DFT results

r²SCAN+rVV10 gives centrosymmetric orthorhombic (Pbcn) HfO2 with Zr dopants on 75% of the metal sites (stress-free, one quasi-random Zr24Hf8O64 cell) an effective CN of Zr of 5.8, an average bond distance of Zr to its bonded neighbors of 2.096 Å, an effective CN of Hf of 5.8, an average bond distance of Hf to its bonded neighbors of 2.082 Å, an effective CN of O of 2.9 and an average bond distance of O to its bonded neighbors of 2.092 Å. r²SCAN+rVV10 predicts that Pca2₁ ZrO2 ((101) film at +1% biaxial strain) has an effective CN of Zr of 6.7, an average bond distance of Zr to its bonded neighbors of 2.153 Å, an effective CN of O of 3.4 and an average bond distance of O to its bonded neighbors of 2.152 Å. r²SCAN+rVV10 gives antiferroelectric orthorhombic (Pbca) ZrO2 doped with nitrogen at 3.12% of the anion sites and compensated by vacancies at 1.56% of the oxygen sites (stress-free, Zr32O61N2 cell) an effective CN of Zr of 6.7, an average bond distance of Zr to its bonded neighbors of 2.149 Å, an effective CN of O of 3.4, an average bond distance of O to its bonded neighbors of 2.148 Å, an effective CN of N of 3.8 and an average bond distance of N to its bonded neighbors of 2.132 Å. r²SCAN+rVV10 predicts that BaZrO3 in its perovskite form ((001) film at -1% biaxial strain, space group I4/mcm) (remark: not checked against measurements) has an effective coordination number (ECN) of zirconium of 6, a maximum deviation of zirconium from its ideal crystallographic position of 0.00 Å and a maximum deviation of oxygen from its ideal crystallographic position of 0.18 Å. r²SCAN+rVV10 gives Pca2₁ ZrO2 with an uncompensated oxygen-vacancy concentration of 1.56% of the O sublattice ((111) film at +2% biaxial strain, Zr32O63 cell) an effective CN of Zr of 6.5, an average bond distance of Zr to its bonded neighbors of 2.153 Å, an effective CN of O of 3.4 and an average bond distance of O to its bonded neighbors of 2.153 Å.